Formula & Symmetry & Functional & Remark & Electron effective mass m* [m_e] \\
\hline
monoclinic SrCaTi$_2$SnO$_8$ & Cm & LDA & doubtful & 2.16 \\
HfPb2GeO8 & Pmmm & r²SCAN+rVV10 & - & 0.18 \\